crystal  space group  system  functional  remark  energy relative to the rocksalt structure [meV/atom]
AlSb  F-43m  -  GGA-PBEsol  -  -158.3
VSe  Fm-3m  relaxed from R-3m  PW91  not the ground state; doubtful: it includes the strain energy of another functional's geometry  -0.97
BaS  F-43m  -  GGA-PBEsol  -  280.4
zinc-blende TaC  -  -  GGA-PBE  doubtful: it includes the strain energy of another functional's geometry  523.2